Within r2SCAN ΔSCF on r2SCAN+rVV10 geometries, a C atom (in C8H20HfO4; bonded to 2 H, O and C; C-O 1.45 Å, C-C 1.51 Å) of reacted Hf(OEt)4 (split into C6H15HfO3 (on O) and C2H5O (on Si)) on a-SiO2 with OH coverage of 4.1 nm⁻² (areal coverage of 0.34 per square nanometer) (remark: not checked against measurements; one small patch, and a learned potential made the glass; the surface is metastable, as it has a lower form; other products may be lower) is found to have a core-level C 1s binding-energy shift (relative to C bonded to 2 H, O and C in gaseous Hf(OEt)4) of 0.39 eV, an initial-state part of the C 1s shift (relative to C bonded to 2 H, O and C in gaseous Hf(OEt)4) of 1.07 eV and a final-state (screening) part of the C 1s shift (relative to C bonded to 2 H, O and C in gaseous Hf(OEt)4) of -0.68 eV.